Computed values

crystal, symmetry, case, functional, remark, result
ilmenite NiTiO3(11-20) slab, -, 5.0 Å thick layer, HISS, not the ground state, magnetic moment per atom 0.40 Bohr magnetons per atom
IrNiCu4, P4/mmm, "(101) surface, 10.1 Å film", r2SCAN, -, workfunction 4.73 eV